Task: estimate the DFT (PBEsol) result for Zn_2/RuO₂(110) (clean surface) (adsorbed without reacting with the surface) (remark: the same calculation in r2SCAN+rVV10 missed its lab check; the slab's magnetism may be an artefact).
Answer: energy of the heaped or upright form less the flat-lying form 1.99 eV

Q: What does r2SCAN+rVV10 give for Mg_4 cluster on α-cristobalite SiO₂(101) functionalized with F at 4.9 per nm² (adsorbed without reacting with the surface) (remark: this method missed its lab check; the flat form may be barely stable, or a saddle; the flat form isn't level)?
A: The energy of the heaped or upright form less the flat-lying form is -0.80 eV.

Task: estimate the HSE06+D3(BJ)//r2SCAN+rVV10 result for Zn_2 on fully CH₃-terminated Si(111) (one CH₃ on each top Si atom) (adsorbed without reacting with the surface) (remark: the same calculation in r2SCAN+rVV10 missed its lab check).
Answer: energy of the heaped or upright form less the flat-lying form 0.16 eV

Q: What does DFT (PBEsol) give for Bi_4/ZrN(100) (clean surface) (adsorbed without reacting with the surface) (remark: the same calculation in r2SCAN+rVV10 missed its lab check; the program warned about an electronic state)?
A: The energy of the heaped or upright form less the flat-lying form is 0.34 eV.

Task: estimate the rev-vdW-DF2 result for Zn_6/ML-WS₂ (ML = monolayer) (adsorbed without reacting with the surface) (remark: the same calculation in r2SCAN+rVV10 missed its lab check; a larger cell may hold a lower, longer shape).
Answer: energy of the heaped or upright form less the flat-lying form 0.20 eV

Task: estimate the RPBE result for Nb_6/TiC(100) (clean surface) (adsorbed without reacting with the surface) (remark: the same calculation in r2SCAN+rVV10 missed its lab check).
Answer: energy of the heaped or upright form less the flat-lying form 0.99 eV

Task: estimate the rev-vdW-DF2 result for Pd_6/β-Si₃N₄(101̄0) with surface NH₂ and NH densities of 4.5 and 4.5 nm⁻², respectively (adsorbed without reacting with the surface) (remark: the same calculation in r2SCAN+rVV10 missed its lab check; an atom lies within the surface; a lower flat form between the capping groups may have been missed; the flat form isn't level).
Answer: energy of the heaped or upright form less the flat-lying form -0.63 eV

Task: estimate the RPBE result for a 5-atom Nb cluster on bare CoSi2(111), ending in a Si-Co-Si trilayer (unreacted with the surface) (remark: the same calculation in r2SCAN+rVV10 missed its lab check; a larger cell may hold a lower, longer shape; rests on an intact structure that is metastable against reacting with the surface; the flat form isn't level).
Answer: energy of the heaped or upright form less the flat-lying form -0.18 eV

Task: estimate the DFT (PBEsol) result for a 5-atom Ti cluster on bare RuAl(110) (unreacted with the surface) (remark: the same calculation in r2SCAN+rVV10 missed its lab check).
Answer: energy of the heaped or upright form less the flat-lying form 2.96 eV

Task: estimate the r2SCAN+rVV10 result for Zn_6 on clean β-Mo₂N(001) (adsorbed without reacting with the surface) (remark: this method missed its lab check; the slab's magnetism may be an artefact).
Answer: energy of the heaped or upright form less the flat-lying form 1.19 eV

Q: What does DFT (PBEsol) give for Zn_4/GaAs(110) (clean surface) (adsorbed without reacting with the surface) (remark: the same calculation in r2SCAN+rVV10 missed its lab check; may include a change of the surface itself; the flat form isn't level)?
A: The energy of the heaped or upright form less the flat-lying form is 0.24 eV.

Task: estimate the DFT (PBEsol) result for Sb_5/ZnO(101̄0) (wurtzite, bare surface) (adsorbed without reacting with the surface) (remark: the same calculation in r2SCAN+rVV10 missed its lab check; the flat form isn't level).
Answer: energy of the heaped or upright form less the flat-lying form -0.01 eV

Q: What does r2SCAN+rVV10 give for a 4-atom Pt cluster on W(110), with half a layer of O in threefold hollows (2×1) (unreacted with the surface) (remark: this method missed its lab check; a larger cell may hold a lower, longer shape; rests on an intact structure that is metastable against reacting with the surface)?
A: The energy of the heaped or upright form less the flat-lying form is -0.34 eV.

Task: estimate the RPBE result for Fe_5/TaC(100) (clean surface) (adsorbed without reacting with the surface) (remark: the same calculation in r2SCAN+rVV10 missed its lab check; its magnetic state differs between methods).
Answer: energy of the heaped or upright form less the flat-lying form -0.25 eV

Q: What does r2SCAN+rVV10 give for Nb_6/MgO(100) (clean surface) (adsorbed without reacting with the surface) (remark: this method missed its lab check)?
A: The energy of the heaped or upright form less the flat-lying form is -1.08 eV.

Task: estimate the rev-vdW-DF2 result for a 6-atom Sn cluster on bare Ge(100), with buckled dimers (p(2×2)) (unreacted with the surface) (remark: the same calculation in r2SCAN+rVV10 missed its lab check; may include a change of the surface itself; a larger cell may hold a lower, longer shape; rests on an intact structure that is metastable against reacting with the surface; the flat form isn't level).
Answer: energy of the heaped or upright form less the flat-lying form 0.45 eV

Q: What does rev-vdW-DF2 give for a cluster of 5 tungsten atoms on the bare La₂O₃(0001) surface, hexagonal polymorph (adsorbed without reacting with the surface) (remark: the same calculation in r2SCAN+rVV10 missed its lab check; the flat form isn't level)?
A: The energy of the heaped or upright form less the flat-lying form is -0.61 eV.

Task: estimate the r2SCAN+rVV10 result for Rh_2/IrO₂(110) (clean surface) (adsorbed without reacting with the surface) (remark: this method missed its lab check; may include a change of the surface itself; the thin slab distorts).
Answer: energy of the heaped or upright form less the flat-lying form 3.63 eV

Q: What does r2SCAN+rVV10 give for cluster of 6 Ta atoms on Pt(111) (adsorbed without reacting with the surface) (remark: this method missed its lab check; a larger cell may hold a lower, longer shape; rests on an intact structure that is metastable against reacting with the surface; the program warned about an electronic state)?
A: The energy of the heaped or upright form less the flat-lying form is 0.40 eV.

Task: estimate the DFT (PBEsol) result for a 5-atom Nb cluster on monolayer MoTe2 (unreacted with the surface) (remark: the same calculation in r2SCAN+rVV10 missed its lab check; the flat form isn't level).
Answer: energy of the heaped or upright form less the flat-lying form -1.50 eV

Task: estimate the DFT (PBEsol) result for In_3 on TiN(111):F, with F in all sites of the next N layer (adsorbed without reacting with the surface) (remark: the same calculation in r2SCAN+rVV10 missed its lab check; a larger cell may hold a lower, longer shape; an idealized termination).
Answer: energy of the heaped or upright form less the flat-lying form -0.02 eV

Q: What does rev-vdW-DF2 give for a supported Mg cluster (6 atoms) on clean TiO₂(110) in the rutile structure (adsorbed without reacting with the surface) (remark: the same calculation in r2SCAN+rVV10 missed its lab check; a larger cell may hold a lower, longer shape; rests on an intact structure that is metastable against reacting with the surface; depends on the slab's thickness)?
A: The energy of the heaped or upright form less the flat-lying form is 0.17 eV.

Task: estimate the DFT (PBEsol) result for a 2-atom Zn cluster on monolayer 1T-SnS2 (unreacted with the surface) (remark: the same calculation in r2SCAN+rVV10 missed its lab check; the flat form isn't level).
Answer: energy of the heaped or upright form less the flat-lying form -0.22 eV

Q: What does r2SCAN+rVV10 give for Fe_6/GaN(101̄0) (clean surface) (adsorbed without reacting with the surface) (remark: this method missed its lab check; a larger cell may hold a lower, longer shape; the flat form isn't level)?
A: The energy of the heaped or upright form less the flat-lying form is 0.20 eV.